| crystal | space group | case | functional | remark | absorption index k at 589 nm |
|---|---|---|---|---|---|
| AgGaSO | Pc | P1 order with 50% unlike pairs | GW (G₀W₀@r2SCAN) | doubtful | 0.027 |
| tetragonal W3ReO12 | I4mm | - | EV93 | doubtful | 0.136 |
| orthorhombic LaAsS | Pnma | - | GGA-PBEsol | doubtful | 1.877 |
| tetragonal Ag2Bi2ZrO4Se2 | I4/mmm | -1.5% biaxial strain parallel to (001) | GGA-PBEsol | doubtful | 0.691 |